Computed values

Ag$_{2}$HgSiTe$_{3}$Se (Cm) by r2SCAN + spin-orbit coupling (remark: The undoped crystal's own electrons and holes change the coefficient by 10 μV/K or more up to 10¹⁸ per cm³ at 600 K and up to 10¹⁹ at 900 K, and the second set's often at heavier doping and lower temperature too. Those values, of which some even have their sign reversed, hang on the gap, and on giving electrons and holes the same relaxation time. r2SCAN usually makes a gap too narrow. HSE06 gives these bands a gap of 0.83 eV) → undoped conductivity σ divided by scattering time τ at room temperature 0.00020 ×10¹⁸ per Ω m s, undoped conductivity σ divided by scattering time τ at 600 K 0.048 ×10¹⁸ per Ω m s, undoped conductivity σ divided by scattering time τ at 900 K 0.43 ×10¹⁸ per Ω m s